- wurtzite beryllium oxide (P6₃mc), Pd at the Be position (PdBe): DD-RSH-CAM (remark: this charge state isn't settled) nearest-neighbor Pd-Be distance (charge state -4) 2.17 Å, distance of the Pd atom from the lattice site, charge -4 0.04 Å